Simulation summary

crystal  space group  case  functional  remark  result
In1 Sb1 Se2 Te1  -  Sn_Sb in a sheet, 14.3% Sn doping  HSEsol  doubtful: the step to a band edge, which was taken from another method's bands, may not hold here  electron affinity 5.52 eV
Cd1 Li1 O2  No. 166  (11-20) slab, film 6.4 angstroms in thickness  GGA-PBEsol  -  mean distance to the nearest neighbour 2.001 Å; distance between the film's outermost nuclei 4.837 Å; shortest distance between two atoms 1.900 Å
Mo2Re  Fmmm  (100) surface, 6.2 Å film  GGA-PBEsol  -  mean distance to the nearest neighbour 2.530 Å; distance between the film's outermost nuclei 4.404 Å; shortest distance between two atoms 2.514 Å
Pb4 S2 Se1 Te1  No. 2  V_Te^{0}, simulation box of 32 atoms  r2SCAN meta-GGA  -  theoretical gap between filled and empty levels 0.383 eV
Y2AlSi2  Immm  (100) surface, 12.2 Å film  GGA-PBE  -  density of states within about 0.2 eV of the Fermi level 0.603 states/eV per atom
C1 Ca1 F1 K1 O3  No. 187  (11-20) slab, film 10.3 angstroms in thickness  r2SCAN meta-GGA  -  electron affinity 1.36 eV
Mg2Hg2SeTe3  Pmm2  -  MACE-MPA-0 (machine-learned potential)  -  volume 34.1 Å³/atom
Br1 Cs4 I3  No. 221  -  PET-OMat-S (machine-learned potential)  -  shear modulus (Hill average) 4.11 GPa; Young's modulus (Hill average) 10.71 GPa; energy of mixing from CsI and CsBr in the Fm-3m structure 9.126 meV/atom; Poisson's ratio (Hill average) 0.303; longitudinal speed of sound in a polycrystal 2.033 km/s; transverse speed of sound in a polycrystal 1.080 km/s
Ge2 Mo1 Si4 W2  No. 42  Ge_Si^{0} (next to 1 Ge, 3 Mo, 4 Si and 2 W), simulation box of 27 atoms  r2SCAN meta-GGA  -  density of states within about 0.4 eV of the Fermi level 0.133 states/eV per atom
Cd2STe  P3m1  (11-20) surface, 4.3 Å film  GGA-PBE  doubtful: it includes the strain energy of another functional's geometry  surface energy 0.15 J/m2
Se1 Te5 Zn6  No. 5  -  GGA-PBEsol  -  electron effective mass 0.09 m_e
Al1 As5 Ga4  No. 44  -  r2SCAN meta-GGA  -  formation energy -0.49 eV/atom
Ga2 In1 O6 Sc1  No. 146  Sc_In^{0}, simulation box of 40 atoms  GGA-PBEsol  -  mean outward shift of the defect site's first shell of neighbours -0.053 Å; largest shift of a host atom 0.071 Å
PbPTe3  R-3  sheet, 1 layer  rSCAN  -  ionization potential 5.38 eV
Hg1 Pb3 S4  No. 221  -  GGA-PBE  doubtful: it includes the strain energy of another functional's geometry  energy of mixing from PbS and HgS in the Fm-3m structure 20.03 meV/atom
Cd1 Sb1 Se3  -  V_Sb^{0} in a sheet, 30-atom simulation cell, with respect to the elemental phases  DFT-LDA  doubtful  formation energy 1.44 eV
Ge6Si  P1  Ga substituting for Ge (site 1 of 12), 1 in 24  GGA-PBEsol  doubtful  substitution energy 0.24 eV
Fe1 S1 Te1  No. 31  -  GGA-PBEsol  -  hole mass (harmonic mean over directions) 0.638 m_e; shear modulus (Hill average) 96.72 GPa; Young's modulus (Hill average) 233.5 GPa; Poisson's ratio (Hill average) 0.207; longitudinal speed of sound in a polycrystal 6.037 km/s
SnSi3O8  Cmmm  N substituting for O (next to 3 Si), 1 in 32  SevenNet-0 (machine-learned potential)  -  substitution energy 4.67 eV
BCT-ZnO  -  (100) slab, film 5.5 angstroms in thickness  GGA-PBEsol  -  mean distance to the nearest neighbour 1.867 Å; distance between the film's outermost nuclei 3.111 Å; shortest distance between two atoms 1.852 Å
Cd3 Na2 S4  No. 215  Pt_Na (site 2 of 2), on 1 of 8 sublattice sites  GGA-PBE  -  net spin moment of the cell 1.005 μB; largest spin moment on one atom 0.511 μB
Ge1 Se4 Sn1  -  2D form  PET-OMat-S (machine-learned potential)  -  formation energy -0.22 eV/atom
2H-TaS2  -  2D form, 5-layer-thick film  SCAN  -  theoretical band gap 0.00 eV
Br3 I5 Mg4  No. 8  -  PBE+D3(BJ)  -  shear modulus (Hill average) 10.24 GPa; Young's modulus (Hill average) 25.77 GPa; highest zone-centre vibration of the computed cell 280.3 cm⁻¹; energy of mixing from MgBr2 and MgI2 in the P-3m1 structure 12.89 meV/atom; Poisson's ratio (Hill average) 0.259